Compound & Space group & Case & Theory & Result \\
\hline
KNaTl$_2$Cl$_4$ & P2/m, No. 10 & - & WC & computed band gap 3.10 eV \\
Fe$_9$AlZn$_2$ & P-3m1, No. 164 & - & DFT-r2SCAN & energy of formation -0.05 eV/atom \\
Ru$_2$Pt & Immm, No. 71 & - & DFT-HSE06 & computed band gap 0.00 eV \\
cubic perovskite BaMoO3 & Pm-3m & +2.4% biaxial strain in the (001) plane & PET-MAD-S 1.6 (machine-learned potential) & energy relative to the unstrained cell 14.23 meV/atom; mean in-plane stress, positive in tension 6.878 GPa \\
TaAu$_5$ & P4/mmm, No. 123 & - & WC & computed band gap 0.00 eV \\
CdZn2SSe2 & Cm & - & DFT-r2SCAN & mean electron mass 0.13 m_e \\
silicon disulfide (SiS$_2$) & P2$_1$/c, No. 14 & - & HSE06+D3(BJ) & computed band gap 3.92 eV \\
Be$_3$MgS$_3$Se & P3m1, No. 156 & - & DFT-HSE06 & computed smallest direct gap 4.474 eV \\
La$_3$LuAg$_4$O$_4$ & I4mm, No. 107 & - & rev-vdW-DF2 & density of states within about 0.4 eV of the Fermi level 0.236 states/eV per atom \\
Ru$_3$ZnGa$_2$ & P4/mmm, No. 123 & - & DFT-r2SCAN & computed band gap 0.00 eV \\
LuPd & Cmcm, No. 63 & at the lattice parameters of YPd & r2SCAN+SOC & computed band gap 0.00 eV \\
GeSn4SeTe4 & I4mm & - & DFT-HSE06 & volume 30.5 Å³/atom \\